DFT results

1. BiTaO4 (bismuth tantalate) in I4_1/a: PBEsol formation energy -2.26 eV atom⁻¹